Computed values

| Formula | Case | Method | Remark | Reacting H-C distance at the transition state [Å] | Reacting In-O distance at the transition state [Å] | Reacting O-H distance at the transition state [Å] | Reacting In-C distance at the transition state (shortest of 5) [Å] | Reacting In-C distance at the transition state (longest of 5) [Å] |
|---|---|---|---|---|---|---|---|---|
| a-SiO₂ (4.1 OH/nm²) | reaction O-H* + InCp → O-In* + CpH (InCp = (cyclopentadienyl)indium) at a full inhibitor layer of (dimethylamino)trimethylsilane (bound by SiMe3(NMe2) + H* → SiC3H9* + C2H7N; 2.8 per nm²), less one molecule per cell,, in-plane cell area 1.45 nm² | r2SCAN+rVV10 | one patch of a glass that a learned potential made; the slab has a lower form | 1.40 | 2.29 | 1.24 | 2.79 | 3.45 |